{"compound": "chromium titanium niobium nitride CrTiNbN3", "space_group": "P3m1", "system": "(0001) plane strained biaxially by -3%", "method": "GGA-PBE", "spin polarization near the Fermi level [%]": 1.79, "largest local spin magnetic moment μ_spin [μB]": 2.335, "mean in-plane stress σ∥ (positive = tensile) [GPa]": -15.41}
{"compound": "lithium silver germanide LiAg2Ge", "space_group": "Fm-3m", "method": "PBEsol+D3(BJ)", "calculated bandgap energy [eV]": 0.00}
{"compound": "ordered YSc0.5In0.5N2", "space_group": "C2/m", "system": "(100) plane strained biaxially by -1%", "method": "PW91", "calculated bandgap energy [eV]": 0.99}
{"compound": "silver iodide Ag2I3", "space_group": "R-3c", "method": "GGA-PBE", "volume [A^3/atom]": 32.9}
{"compound": "ordered AlP0.75As0.25", "space_group": "Amm2", "system": "(001) plane strained biaxially by +1%", "method": "GGA-PBE", "static εr": 10.8}
{"compound": "lithium silver oxide Li7AgO4", "space_group": "P-43m", "method": "GGA-PBE", "volume [A^3/atom]": 9.6}
{"compound": "CuScSSe", "space_group": "Pmm2", "method": "GGA-PBEsol", "remark": "without LO-TO splitting", "maximum zone-center phonon frequency (no LO-TO splitting) [cm-1]": 358}
{"compound": "AlB3N4", "space_group": "P-4m2", "system": "-3% biaxial strain in the (110) plane", "method": "r²SCAN", "a [Å]": 2.657, "lattice parameter c [Å]": 7.533, "D_calc [g cm⁻³]": 3.610, "mean nearest-neighbour (NN) spacing [Å]": 1.605, "shortest Al–neighbor distance in the first coordination shell [Å]": 1.785, "d_max from Al to its first coordination shell [Å]": 1.785}
{"compound": "Cr2MoO9", "space_group": "P-3m1", "method": "MACE-MPA-0 (machine-learned potential)", "volume [A^3/atom]": 13.3}
{"compound": "silver iron manganese oxide Ag3Fe3MnO8", "space_group": "R-3m", "method": "PBE+U", "formation energy [eV per atom]": -1.26}
{"compound": "BaSrHfSnO6", "space_group": "P42/mmc", "method": "GGA-PBE", "remark": "doubtful: it includes the strain energy of another functional's geometry", "formation energy [eV per atom]": -2.75}
{"compound": "magnesium lanthanum lutetium oxide MgLaLuO4", "space_group": "I4mm", "method": "LDA", "electron band mass [m_0]": 0.56}